Computed values

| Formula | Symmetry | System | Method | Remark | Result | observed |
|---|---|---|---|---|---|---|
| UAs | No. 225 | - | DFT (PBEsol) | - | magnetic moment 1.10 μB per atom | - |
| BaMnCO3F2 | P63/m | neutral Mn vacancy, 48-atom cell | DFT (PBEsol) | - | theoretical widest band gap in the vicinity of the Fermi level 0.960 eV; theoretical energy gap between occupied and unoccupied states 0.000 eV | - |
| ZrVTe4 | No. 10 | - | r²SCAN+D3(BJ) | - | unit-cell edge length a 6.597 Å; lattice constant b 3.810 Å; unit-cell parameter c 6.685 Å; mass density 6.450 g/cm^3; average nearest-neighbour interatomic distance 2.783 Å; conventional unit-cell parameter β 90.17 ° | - |
| La4As3Se | No. 13 | point defect V_La^× (next to 4 As and 2 Se), 32-atom cell, from the pure elements | SOGGA | doubtful: it includes the strain energy of another functional's geometry | E_form 4.93 eV | - |
| (11-20)-oriented Li2TiN2 surface | No. 164 | 7.6 Å film | hybrid DFT (HSE06) | - | average nearest-neighbour interatomic distance 1.965 Å; slab thickness between the outermost nuclei 6.579 Å; minimum interatomic distance 1.902 Å | - |
| La3Rh2In3 | No. 2 | point defect V_La^× (14-fold site), 32-atom cell, from the pure elements | r²SCAN+SOC | doubtful: it includes the strain energy of another functional's geometry | E_form 2.64 eV | - |
| (1 0 0)-oriented DyAgTe2 surface | No. 113 | 3.5 Å film | DFT (PBEsol) | - | average nearest-neighbour interatomic distance 2.715 Å; slab thickness between the outermost nuclei 2.911 Å; minimum interatomic distance 2.599 Å | - |
| Na2In2SiS6 | No. 9 | - | DFT (r2SCAN) | - | theoretical widest band gap in the vicinity of the Fermi level 2.851 eV; theoretical energy gap between occupied and unoccupied states 2.851 eV | band gap 3.27 eV (monoclinic) |
| SrIrGaO6 | No. 149 | point defect Pb_Ga, 1 in 6 | DFT (r2SCAN) | - | substitution energy E_sub 2.31 eV | - |
| TiGeO4 | C2/m | (110) surface, 3.5 Å film | hybrid DFT (HSE06) | - | E_vac − E_CBM 4.17 eV | - |
| (1 0 0)-oriented Au2Zn2In surface | No. 139 | 9.2 Å film | optB88-vdW | - | E_vac − EF 4.51 eV | - |
| YOs3B2 | No. 191 | point defect V_Y^×, 36-atom cell | DFT (r2SCAN) | - | average outward displacement of the defect's nearest neighbors -0.002 Å; max. displacement of host atoms 0.373 Å | - |
| SnGeSi4N8 | No. 6 | - | HSE03 | - | theoretical energy gap 4.03 eV | - |
| (11-20)-oriented Ga4AlAs4Sb surface | No. 160 | 8.1 Å film | DFT (PBEsol) | - | valence band maximum below the vacuum level 4.93 eV | - |
| AlS | No. 58 | - | DFT (PBEsol) | - | mass density 2.171 g/cm^3; average nearest-neighbour interatomic distance 2.298 Å; unit-cell edge length a 5.380 Å; lattice constant b 9.328 Å; unit-cell parameter c 3.599 Å; average distance d_avg from Al to the 4 nearest atoms 2.376 Å | - |
| Al4Hf2NbC6 | No. 166 | point defect Hg_Al (4-fold site), 1 in 16 | DFT (r2SCAN) | - | unit-cell edge length a 3.298 Å; unit-cell parameter c 49.01 Å; average bond length at the dopant site (4 nearest neighbors) 2.264 Å; volume change per atom 1.432 % | - |
| (11-20)-oriented ScZrN2 surface | No. 166 | 4.8 Å film | HSE12s | - | theoretical energy gap 0.00 eV | - |
| Ta2Pd9Zn | No. 123 | point defect Pd_Ta^×, 24-atom cell | DFT (r2SCAN) | - | density of states within about 0.4 eV of the Fermi energy 0.594 states/eV per atom | - |
| Ag2SiSe3 | P21/c | (010) surface, 10.3 Å film | hybrid DFT (HSE06) | - | E_vac − E_CBM 3.54 eV | - |
| tetragonal spinel GeCu2O4 | - | point defect Se_O, 1 in 16 | DFT (PBEsol) | doubtful: it relaxed to a cell whose proportions differ from the given one's by over 8% | theoretical widest band gap in the vicinity of the Fermi level 0.286 eV; theoretical energy gap between occupied and unoccupied states 0.000 eV | - |
| MgHfPtZn | F-43m | neutral Hf-on-Pt antisite, 32-atom cell | DFT (PBEsol) | - | density of states within about 0.4 eV of the Fermi energy 0.586 states/eV per atom | - |
| Sc3Co2Ni7 | No. 12 | point defect Ni_Sc^× (16-fold site), 36-atom cell | DFT (PBEsol) | - | average outward displacement of the defect's nearest neighbors -0.055 Å; max. displacement of host atoms 0.222 Å | - |
| ScI3 | No. 148 | free-standing 2D crystal, 3 layers | vdW-DF2 | - | E_vac − E_CBM 4.43 eV | - |
| (11-20)-oriented Cs2SiH6 surface | No. 164 | 5.7 Å film | hybrid DFT (HSE06) | - | surface energy γ 0.27 J/m2 | - |
| SrPb2F6 | Immm | (001) surface, 12.4 Å film | DFT (PBEsol) | - | E_vac − E_CBM 2.13 eV | - |
| MoFeRhNi | No. 119 | - | DFT (PBEsol) | - | magnetic moment 0.57 μB per atom | - |
| Li2TlAsSe3S | No. 8 | - | DFT (PBEsol) | doubtful | ⟨ε∞⟩ 9.038; static refractive index n(0) averaged over directions 3.006 | - |
| Cd2Zn3SSe4 | No. 160 | point defect V_Cd^× (next to 4 Se), 30-atom cell, from the pure elements | DFT (r2SCAN) | - | E_form 3.39 eV | - |
| CoAuSn4 | No. 123 | - | PBEsol+DMFT | - | theoretical energy gap 0.00 eV | - |
| (0 1 0)-oriented Sr2Sc2O5 surface | No. 12 | 6.2 Å film | DFT (PBEsol) | - | theoretical energy gap 2.90 eV | - |
| Zr4SnSe10 | - | point defect Sc_Zr (site 1 of 2) in a sheet, 12.5% Sc | DFT (PBEsol) | - | E_vac − EF 5.83 eV | - |
| (11-20)-oriented LaPd2Ga surface | No. 166 | 13.1 Å film | SCAN+rVV10 | - | E_vac − EF 3.81 eV | - |